First-principles data

Formula, Space group, Functional, Result
KMnO2, Pmmn, r2SCANh, enthalpy of formation -1.97 eV atom⁻¹
PbTaO4, C2/c, r2SCAN+rVV10, atomic volume 13.5 Å³/atom
CoI6, I41/a, r2SCAN+U+rVV10, atomic volume 44.9 Å³/atom
DyMg3, Pm-3m, PBE, enthalpy of formation -0.05 eV atom⁻¹